DFT results

When SnMo3S6Te2 (P3m1) is calculated with r²SCAN+D3(BJ), the E_form is -0.59 eV/atom.

When MgLaZn2Ga (I-4m2) is calculated with rSCAN (remark: doubtful: it includes the strain energy of another functional's geometry), the E_form is -0.42 eV/atom.